{"compound": "In0.125Al0.5625Ga0.3125As/InxAl1−xP (x = 0.875) heterostructure, (001) orientation, at the in-plane lattice constant of In0.875Al0.125P", "method": "HSE06 + SOC", "conduction-band offset (second layer minus the first layer) [eV]": -0.258, "valence-band offset (first layer minus the second layer) [eV]": 0.307, "calculated band gap of the first layer [eV]": 1.62, "calculated band gap of the second layer [eV]": 1.67}
{"compound": "SrZrO3/SrZr0.75Sn0.25O3 on KTaO3(001)", "method": "a dielectric-dependent hybrid + SOC", "remark": "this method failed a lab check: barrier for electrons", "conduction-band offset (second layer minus the first layer) [eV]": 0.455}
{"compound": "β-(AlxGa1−x)2O3 (x = 0.25)/β-AlGaO3 heterostructure, (−201) orientation, at the in-plane lattice constant of β-Ga2O3", "method": "a dielectric-dependent hybrid + SOC", "conduction-band offset (second layer minus the first layer) [eV]": 0.492, "calculated band gap of the first layer [eV]": 5.41, "calculated band gap of the second layer [eV]": 6.05}
{"compound": "ZnxCd1−xSe (x = 0.3125)/Cd0.4375Mg0.5625S0.9375Se0.0625 heterostructure, (001) orientation, at the in-plane lattice constant of Cd0.4375Mg0.5625S0.9375Se0.0625", "method": "HSE06 + SOC", "conduction-band offset (second layer minus the first layer) [eV]": 0.578, "valence-band offset (first layer minus the second layer) [eV]": 1.05, "calculated band gap of the first layer [eV]": 1.52, "calculated band gap of the second layer [eV]": 3.14}